A zirconium substitutional on aluminum paired with a zinc substitutional on aluminum in alpha-alumina (charge -1, spin 1/2, about C1 symmetry, nucleus: Al with 6 O at 1.81 to 2.00 Å, 3.29 Å from the atom with the most spin) was studied in HSE06 (remark: the isotropic part lacks core polarization), where its a_iso(²⁷Al) equals 15.8 MHz and its b(²⁷Al) = (A_∥ − A_iso)/2 equals 0.79 MHz.
Within PBEsol on HSE06 geometries, a sulfur substitutional on nitrogen paired with a calcium substitutional on aluminum in wurtzite aluminum nitride (charge +1, spin 1/2, about Cs symmetry, nucleus: Al with 4 N at 1.86 to 1.90 Å, 1.9 Å from the atom with the most spin, mean of 2 alike) (remark: the isotropic part lacks core polarization) is found to have an a_iso(²⁷Al) of -18.5 MHz and a b(²⁷Al) = (A_∥ − A_iso)/2 of 0.44 MHz.